Calculated properties

We ran vdW-DF2 on Cu2HgIn2Se3S2 (space group No. 8) and found that its atomic volume is 27 Å^3/atom.
We ran DFT (LDA) on ScZr3O (space group No. 221) and found that its minimum optical phonon frequency ω_min at the Γ point (imaginary modes negative) is 164.4 cm^-1.
We ran SevenNet-0 (machine-learned potential) on As2O2Se (space group No. 139) and found that its elastic stiffness c44 is 18.86 GPa and its Hill-averaged Poisson ratio is 0.350.
When Rb2PdF2Cl2 (space group No. 25) is calculated with DFT (r2SCAN), the minimum optical phonon frequency ω_min at the Γ point (imaginary modes negative) is 68.23 cm^-1, the ε∞ (isotropic average) is 2.486 and the direction-averaged n(0) is 1.577.
We ran HSEsol on AuCu2SbS4 (space group No. 121) (uniaxially strained by +1% along [001]) and found that its atomic volume is 20 Å^3/atom.
We ran rVV10 on TiSn2Se6 (space group No. 12) and found that its minimum optical phonon frequency ω_min at the Γ point (imaginary modes negative) is -91.23 cm^-1.
We ran hybrid DFT (HSE06) on Au8Sn (space group No. 139) and found that its ΔEf is 0.0 eV per atom.
We ran DFT-PBEsol on CaPdRhP2 (space group No. 119) and found that its elastic stiffness c33 is 248.9 GPa, its elastic stiffness c44 is 67.56 GPa, its directionally averaged bare plasma frequency is 3.842 eV, its free-carrier plasma energy in the ab plane is 2.861 eV, its intraband plasma frequency ωp (E ∥ c) is 5.282 eV and its ρ × λ (directional average) is 18.16 10⁻¹⁶ Ω m².
We ran DFT-PBEsol on Y3Sc3RhSi2 (space group No. 189) and found that its elastic stiffness c33 is 121.9 GPa, its elastic stiffness c44 is 62.78 GPa, its Hill-averaged Poisson ratio is 0.276, its polycrystalline longitudinal elastic wave velocity vl is 5.483 km s⁻¹, its polycrystalline shear wave velocity is 3.048 km s⁻¹ and its ΘD (elastic) is 362.0 K.
When CoPdSi2 (space group No. 26) (fixed IrPdSi2 cell) is calculated with hybrid DFT (HSE06), the calculated energy gap is 0.0 eV.
When Hg7Se5Te2 (space group R-3m) is calculated with optB88-vdW (remark: doubtful: it includes the strain energy of another functional's geometry), the ΔEf is 0.0 eV per atom.
When MgGa2Se2Te2 (space group No. 5) (under biaxial strain of -1% in the (100) plane) is calculated with DFT-PBEsol, the calculated lowest direct bandgap is 1.481 eV.